r2SCAN meta-GGA run on AgHgZnInSeS₃ (P1) finished: E_form = -0.56 eV per atom
r2SCAN meta-GGA run on BaFe₄P₁₂ (Im3̄) finished: E_form = -0.43 eV per atom